{"compound": "SiO2(101) (α-cristobalite, 4.9 single silanols/nm²)", "system": "band of the O-H stretch of OH bonded to Hf and Si (one mode per cell) at the reacting site before the step Hf-O-H* + HfCl4 → Hf-O-HfCl3* + HCl (earlier: HfCl4 binds at O-H and loses Cl as HCl, then H2O replaces the grafted group's Cl with OH, releasing HCl (three times)), A_cell = 1.6 nm²", "method": "DFT-PBEsol", "remark": "such values missed their lab check in r2SCAN+rVV10", "wave number (harmonic) [cm-1]": 3541}
{"compound": "H/Si(001)-(2×1)", "system": "band of the rock of SiH2 bonded to two Si (the lower in wavenumber of 2 such; one mode per cell) at the reacting site before the step H* + H* → H2(g) (with one atom from each of two neighbouring top atoms that aren't dimerised (SiH-H and SiH-H); each site atom also has an outer H), A_cell = 2.4 nm²", "method": "r²SCAN+rVV10", "remark": "less sure, as it couples to atoms that were held", "wave number (harmonic) [cm-1]": 381, "harmonic wavenumber with deuterium substituted for hydrogen [cm-1]": 302}